Simulation summary

4H-silicon carbide, phosphorus-on-silicon substitution paired with a carbon-site vacancy, 4H polytype, charge +2, spin 1/2, on the quasi-cubic site of C and the quasi-cubic site of Si, about C3v symmetry, nucleus: C with 1 P at 1.81 Å and 3 Si at 1.91 to 1.93 Å, 1.81 Å from the atom with the most spin, mean of 3 alike by DD-PBE0 on HSE06 geometries → isotropic ¹³C hyperfine coupling constant 20.5 MHz, ¹³C anisotropic hyperfine parameter b (A∥ = a + 2b) 5.21 MHz, spin density integrated over the atom's Voronoi cell 0.050 electrons